Crystal & Method & Remark & Schottky barrier Φ$_{n}$ [eV] & Schottky barrier Φ$_{p}$ [eV] \\
\hline
C2/m NbTe2(20-1) on Pnma MoO3(100) & r2SCAN+rVV10 with HSE06 band edges & this method failed a lab check: a barrier's change between two metals on one substrate & 0.29 & 2.91 \\
MoO$_{2}$(100) (P4$_{2}$/mnm)/Na$_{2}$S(110) (Fm-3m) interface & r2SCAN+rVV10 with HSE06 band edges & this method failed a lab check: a barrier's change between two metals on one substrate & 2.02 & 1.57 \\
Cr(100) (Im-3m)/Te(10-10) (P3$_{1}$21) interface & r2SCAN+rVV10 with HSE06 band edges & this method failed a lab check: a barrier's change between two metals on one substrate & 0.23 & 0.18 \\
WGe$_{2}$/3C-SiC(001) interface & r2SCAN with HSE06 band edges & this method failed its lab check & 0.36 & 1.86 \\